{"formula": "hydroxylated m-HfO2(001) slab with 7.6 bridge-bonded OH per nm² of surface", "case": "surface Hf atom (bonded to 6 O, and to Cl of the adsorbate; 1.1 Å below the adsorbate-free surface's top heavy atom; Hf-O 2.04 to 2.22 Å, Hf-adsorbate Cl 2.73 Å) beside intact adsorbed SiCl4, 0.95 nm⁻² coverage", "xc": "r2SCAN on r2SCAN+rVV10 geometries", "Bader charge on Hf in the ground state [e]": 2.65, "net Bader charge of the core-ionized hafnium atom, core-hole charge included [e]": 2.78}